Computed values

According to rev-vdW-DF2, Si<sub>2</sub>H<sub>6</sub>* on Ni/Si-terminated NiSi(111) bearing 1.3 pre-adsorbed N,N′-diisopropylacetamidinate (iPr-amd) ligands per nm² (1.54 nm² cell, iPr-amd: N,N'-diisopropylacetamidinate) (remark: an adsorbed state may be short-lived) has a net Bader charge on the adsorbate of -0.03 e, a work function change on adsorption of 0.15 eV and a highest harmonic wavenumber of the adsorbate of 2160 cm-1. According to r²SCAN+rVV10, XeF2 adsorbed on Si(111), with one CH3 on each top Si atom (coverage 0.87 per nm², intact) (remark: the gap nearly closes, so it's sensitive to the cell and method; at best metastable, as a reacted form is lower in r2SCAN+rVV10) has a net Bader charge on the adsorbate of -0.02 e and a vacuum level shift on adsorption of 0.02 eV. At the rev-vdW-DF2 level, OH adsorbed on Al-terminated RuAl(100) precovered with 13.0 O per nm² (1.07 nm² cell) (remark: the surface itself rearranges; an adsorbed state may be short-lived; the layer has a lower arrangement that the search missed; may include a further rebuilding of the surface) shows a net Bader charge on the adsorbate of -0.85 e, a work function change on adsorption of 0.11 eV and a highest harmonic wavenumber of the adsorbate of 3691 cm-1. According to rev-vdW-DF2, CH<sub>3</sub> adsorbed on Si-terminated IrSi(011) (axes b < a < c) carrying 10.2 preadsorbed F per nm² (1.57 nm² cell) (remark: the surface itself rearranges; the layer rearranges into a lower form than its reference; an adsorbed state may be short-lived; the layer has a lower arrangement that the search missed; the search may have missed a lower arrangement of the layer; may include a further rebuilding of the surface) has a net Bader charge on the adsorbate of 0.01 e, a work function change on adsorption of -0.15 eV and a highest harmonic wavenumber of the adsorbate of 3095 cm-1.